Simulation summary

Within optPBE-vdW, BaNi4InO7 (F-43m, cubic) (up-up-down-down spin configuration) is found to have a theoretical bandgap energy of 0.00 eV. Within CHGNet 0.3.0+D3(BJ) (machine-learned potential), Bi3NbO7 (C2221, orthorhombic) (biaxially strained by +0.8% in the (010) plane) is found to have a strain energy of 0.774 meV per atom and a mean in-plane stress (negative in compression) of 1.020 GPa.